DFT results

## Al3InGa4P6Sb2 in Pm
r2SCAN results
mean atomic volume: 23.0 Å³/atom

## inverse Heusler Mn2FeAl in F-43m, (110) face, 6.0 Å thick
PBEsol results
remark: doubtful
surface energy per unit area: 2.56 J/m²